Simulation summary

Task: estimate the r2SCAN+rVV10 result for Ti-doped polar orthorhombic ZrO2 (Pca2₁) with Ti on 6.25% of cation sites (biaxially strained (+1%) (001) film, single Zr30Ti2O64 SQS, coherent polarization reversal through the tetragonal structure) (remark: not checked against measurements; the tetragonal structure is distorted).
Answer: polarization switching barrier 26.6 meV per formula unit, ΔE between final and initial polarization states, E_final − E_initial, with dopants kept on their original sites 3.2 meV per formula unit and Psp (half the switching charge along c) 47.2 μC/cm²